Calculated properties

| Crystal | Case | Method | Remark | Result |
|---|---|---|---|---|
| an adlayer of CH3CH(CH2)CH3 on Al/Cu-terminated θ-CuAl2(101) | 1.41 nm² cell | r2SCAN+rVV10//rev-vdW-DF2 | not checked against measurements | integral formation energy per adsorbate at 0.7 nm⁻², CH4(g)/H2(g) references 2.20 eV; integral formation energy per adsorbate at 1.4 nm⁻², CH4(g)/H2(g) references 2.19 eV; integral formation energy per adsorbate at 2.1 nm⁻², CH4(g)/H2(g) references 2.16 eV; integral formation energy per adsorbate at 2.8 nm⁻², CH4(g)/H2(g) references 2.14 eV; integral formation energy per adsorbate at 3.6 nm⁻², CH4(g)/H2(g) references 2.14 eV; integral formation energy per adsorbate at 4.3 nm⁻², CH4(g)/H2(g) references 2.16 eV |
| adlayer of HfCp on Hf/N-terminated HfN(100) | lateral cell area: 1.54 nm² | RPBE//rev-vdW-DF2 | not checked against measurements; lies above a mixture of thinner and denser layers in rev-vdW-DF2 | mean reaction energy per adsorbate for forming the adlayer from Hf(s), CH4(g) and H2(g), at 1.3 nm⁻² 6.09 eV; mean reaction energy per adsorbate for forming the adlayer from Hf(s), CH4(g) and H2(g), at 1.9 nm⁻² 5.85 eV; mean reaction energy per adsorbate for forming the adlayer from Hf(s), CH4(g) and H2(g), at 3.2 nm⁻² 5.97 eV |
| Cp-covered NiAl(100) surface terminated by Al | lateral cell area: 1.49 nm² | rev-vdW-DF2 | not checked against measurements; a forced packing, past saturation | integral formation energy per adsorbate at 5.4 nm⁻², CH4(g)/H2(g) references 5.30 eV |
| iridium (100) substrate carrying an adsorbed layer of atomic silicon | lateral cell area: 1.19 nm² | r2SCAN+rVV10//rev-vdW-DF2 | lies above a mixture of thinner and denser layers in rev-vdW-DF2 | integral formation energy per adsorbate at 8.4 nm⁻², SiH4(g)/H2(g) references -2.03 eV |
| CHC overlayer on the Al/Cu-terminated η2-CuAl(001) surface, indexed with b < c < a | lateral cell area: 1.23 nm² | rev-vdW-DF2 | not checked against measurements; the surface itself rearranges | integral formation energy per adsorbate at 4.1 nm⁻², CH4(g)/H2(g) references 3.66 eV; integral formation energy per adsorbate at 5.7 nm⁻², CH4(g)/H2(g) references 3.68 eV; integral formation energy per adsorbate at 8.1 nm⁻², CH4(g)/H2(g) references 3.76 eV; integral formation energy per adsorbate at 9.7 nm⁻², CH4(g)/H2(g) references 3.86 eV; integral formation energy per adsorbate at 10.6 nm⁻², CH4(g)/H2(g) references 3.93 eV |
| CH3C adlayer on the Rh(100) surface | lateral cell area: 1.16 nm² | rev-vdW-DF2 | - | integral formation energy per adsorbate at 0.9 nm⁻², CH4(g)/H2(g) references 0.75 eV; integral formation energy per adsorbate at 3.4 nm⁻², CH4(g)/H2(g) references 0.77 eV; integral formation energy per adsorbate at 5.2 nm⁻², CH4(g)/H2(g) references 0.81 eV; integral formation energy per adsorbate at 6.9 nm⁻², CH4(g)/H2(g) references 0.85 eV; integral formation energy per adsorbate at 7.7 nm⁻², CH4(g)/H2(g) references 1.02 eV; integral formation energy per adsorbate at 8.6 nm⁻², CH4(g)/H2(g) references 1.18 eV |
| SiCl* on Si/Ti-terminated Ti5Si3(0001) | lateral cell area: 1.44 nm² | optB88-vdW//rev-vdW-DF2 | not checked against measurements; at best metastable in rev-vdW-DF2; lies above a mixture of thinner and denser layers in rev-vdW-DF2; the program warned about an electronic state | average formation energy per adsorbate at a coverage of 6.3 nm⁻², relative to gas-phase SiH4, HCl and H2 -1.42 eV |